First-principles data

PBEsol on r2SCAN+rVV10 geometries run on substrate-free ZrO2 film 6 cation layers thick, cut parallel to the (100) plane of the non-polar Pbcn crystal, indexed on a 5.0 × 5.6 × 5.2 Å cell, with 1 × (O replaced by 2 F) on each face per 29 Å² cell (remark: not checked against measurements; the Pbcn crystal isn't quite a minimum; the bare film is only metastable) finished: reaction energy ΔEr of the pristine film with HF, releasing H2O, per O replaced by 2 F (negative if favourable) = -2.776 eV
r2SCAN on r2SCAN+rVV10 geometries run on a free-standing (011) film of 8 cation layers cut from polar orthorhombic (Pca21) HfO2, polar axis c, with 2 × (OH⁻ added on the positive face and H⁺ added on the negative face) per 37 Å² cell (remark: not checked against measurements; includes the effect of the field from its faces' net charge; the bare film is only metastable; it may have no barrier to the lower form; only metastable) finished: formation energy per pair of surface charges from the clean film and H2O (negative when energetically favoured) = -1.723 eV
PBEsol on r2SCAN+rVV10 geometries run on free-standing (100) slab of tetragonal (P42/nmc) Hf0.5Zr0.5O2 with 8 cation layers, indexed on a 3.6 × 3.6 × 5.2 Å cell, Hf and Zr in alternate planes, with 1 H2O taken up on each face per 37 Å² cell (remark: the same calculation in r2SCAN+rVV10 missed its lab check; the bare film is only metastable; it may have no barrier to the lower form; only metastable) finished: average adsorption energy E_ads per H2O molecule, referenced to the clean slab (negative if favourable) = -2.087 eV